SiCl2N(C(CH3)(NCH3))(CH3) on the CoSi2(110) surface terminated by both Co and Si; rev-vdW-DF2; shortest bond from adsorbate N to surface Si: 1.87 Å; shortest bond from adsorbate N to surface Co: 2.02 Å; shortest bond from adsorbate C to surface Co: 1.97 Å; shortest bond from adsorbate Si to surface Co: 2.19 Å; shortest bond from adsorbate Si to surface Si: 2.77 Å; longest C-N bond length within the adsorbate: 1.51 Å